Relaxed structures from a DFT study of HCO adsorbed on Ni-terminated δ-Ni2Si(100) (axes b < a < c) precovered with 15.3 Si per nm²

They can include metastable forms and reference structures, such as a clean host or a free molecule. Learned potentials proposed many of the starting structures, and made any amorphous part.

A slab (CHNi48OSi40), relaxed in rev-vdW-DF2 with the first 32 atoms held:
91
Lattice="10.2355 0 0 -0.551 10.2207 0 0 0 22.5" pbc="T T F"
Ni 0.311 1.679 6
Ni 7.85 4.234 6
Ni 5.154 6.789 6
Ni 2.457 9.344 6
Ni 4.737 0.949 6.646
Ni 2.041 3.504 6.646
Ni 9.58 6.059 6.646
Ni 6.883 8.614 6.646
Si 9.008 0.055 6.872
Si 6.311 2.61 6.872
Si 3.615 5.165 6.872
Si 0.918 7.72 6.872
Si 2.542 1.332 7.232
Si -0.155 3.887 7.232
Si 7.384 6.443 7.232
Si 4.687 8.998 7.232
Ni 8.507 2.226 7.459
Ni 5.81 4.782 7.459
Ni 3.114 7.337 7.459
Ni 0.417 9.892 7.459
Ni 6.777 0.401 8.104
Ni 4.081 2.956 8.104
Ni 1.384 5.511 8.104
Ni 8.923 8.067 8.104
Ni 0.762 2.154 8.508
Ni 8.3 4.709 8.508
Ni 5.604 7.264 8.508
Ni 2.907 9.819 8.508
Ni 9.268 0.329 9.154
Ni 6.571 2.884 9.154
Ni 3.874 5.439 9.154
Ni 1.178 7.994 9.154
Si 5.008 1.237 9.33
Si 2.313 3.779 9.281
Si 9.843 6.338 9.304
Si 7.153 8.886 9.283
Si 6.067 5.067 9.659
Si 3.379 7.607 9.74
Si 0.686 10.176 9.665
Si 8.75 2.506 9.767
Ni 2.819 1.611 9.915
Ni 0.109 4.158 9.887
Ni 7.648 6.71 9.921
Ni 4.954 9.272 9.891
Ni 7.229 0.884 10.616
Ni 1.875 5.99 10.626
Ni 4.592 3.527 10.714
Ni 9.42 8.601 10.654
Ni 0.26 1.517 11.107
Ni 5.084 6.613 11.14
Ni 2.299 9.281 11.114
Ni 7.613 4.188 11.152
Ni 1.99 3.456 11.519
Ni 6.907 8.552 11.548
Ni 4.675 0.864 11.604
Ni 9.526 5.932 11.555
Si 0.817 7.603 11.958
Si 2.428 1.264 12.123
Si 6.18 2.533 12.067
Si 10.031 3.779 12.121
Si 3.523 5.068 12.131
Si 4.715 8.899 12.104
Si 8.4 10.185 12.053
Si 7.304 6.338 12.154
Ni 8.456 2.22 12.435
Ni 3.091 7.339 12.538
Ni 0.355 9.873 12.872
Ni 5.745 4.782 13.002
Ni 6.734 0.336 13.086
Ni 3.852 2.84 13.121
Ni 1.333 5.36 13.084
Ni 8.895 7.816 13.107
Si 2.47 9.287 13.589
Si 5.064 6.862 13.81
Si 0.031 1.533 13.858
Si 7.668 3.931 13.942
Si 4.637 0.74 14.122
Si 9.319 5.671 14.139
Si 6.807 8.482 14.073
Si 1.747 3.21 14.193
Si 2.172 6.856 14.735
Si 0.294 8.504 14.721
Si 8.057 1.715 14.763
Si 4.807 4.102 14.93
C 3.99 6.638 15.416
Si 6.538 0.046 15.513
Si 0.905 5.018 15.53
Si 3.567 2.246 15.602
Si 8.53 7.553 15.565
O 4.168 5.312 15.912
H 4.269 7.372 16.194

A slab (CHNi48OSi40), relaxed in rev-vdW-DF2 with the first 32 atoms held:
91
Lattice="10.2355 0 0 -0.551 10.2207 0 0 0 22.5" pbc="T T F"
Ni 0.311 1.679 6
Ni 7.85 4.234 6
Ni 5.154 6.789 6
Ni 2.457 9.344 6
Ni 4.737 0.949 6.646
Ni 2.041 3.504 6.646
Ni 9.58 6.059 6.646
Ni 6.883 8.614 6.646
Si 9.008 0.055 6.872
Si 6.311 2.61 6.872
Si 3.615 5.165 6.872
Si 0.918 7.72 6.872
Si 2.542 1.332 7.232
Si -0.155 3.887 7.232
Si 7.384 6.443 7.232
Si 4.687 8.998 7.232
Ni 8.507 2.226 7.459
Ni 5.81 4.782 7.459
Ni 3.114 7.337 7.459
Ni 0.417 9.892 7.459
Ni 6.777 0.401 8.104
Ni 4.081 2.956 8.104
Ni 1.384 5.511 8.104
Ni 8.923 8.067 8.104
Ni 0.762 2.154 8.508
Ni 8.3 4.709 8.508
Ni 5.604 7.264 8.508
Ni 2.907 9.819 8.508
Ni 9.268 0.329 9.154
Ni 6.571 2.884 9.154
Ni 3.874 5.439 9.154
Ni 1.178 7.994 9.154
Si 5.003 1.232 9.313
Si 2.304 3.79 9.289
Si 9.845 6.342 9.293
Si 7.149 8.891 9.289
Si 8.768 2.488 9.736
Si 6.054 5.068 9.706
Si 3.376 7.615 9.701
Si 0.696 10.161 9.687
Ni 2.803 1.615 9.898
Ni 0.106 4.171 9.897
Ni 7.645 6.72 9.906
Ni 4.943 9.266 9.9
Ni 7.218 0.882 10.619
Ni 4.566 3.472 10.661
Ni 1.884 6.063 10.668
Ni 9.449 8.576 10.652
Ni 0.261 1.524 11.105
Ni 7.739 4.165 11.053
Ni 5.002 6.653 11.18
Ni 2.299 9.172 11.207
Ni 1.982 3.46 11.544
Ni 9.51 6.008 11.546
Ni 6.818 8.562 11.547
Ni 4.646 0.856 11.565
Si 8.381 10.171 11.98
Si 2.445 1.274 12.107
Si 6.185 2.483 12.056
Si 10.014 3.794 12.11
Si 3.52 5.068 12.063
Si 7.263 6.379 12.125
Si 0.806 7.607 12.109
Si 4.625 8.891 12.119
Ni 8.461 2.188 12.455
Ni 5.818 4.7 12.691
Ni 3.15 7.277 12.887
Ni 0.355 9.928 12.853
Ni 6.651 0.318 13.096
Ni 3.957 2.827 13.102
Ni 1.278 5.378 13.065
Ni 8.763 7.969 13.065
Si 7.841 4.146 13.621
Si 2.467 9.364 13.662
Si -0.014 1.538 13.892
Si 5.042 6.513 13.97
Si 1.692 3.246 14.064
Si 9.389 5.886 14.057
Si 6.632 8.351 14.109
Si 4.593 0.837 14.248
Si 1.833 6.987 14.71
Si 0.113 8.64 14.706
Si 7.98 1.499 14.774
Si 5.001 4.196 14.857
C 7.549 3.302 15.324
Si 3.422 2.585 15.539
Si 0.894 5.009 15.549
Si 5.883 10.115 15.545
Si 8.426 7.586 15.552
O 6.251 3.57 15.815
H 8.305 3.671 16.043
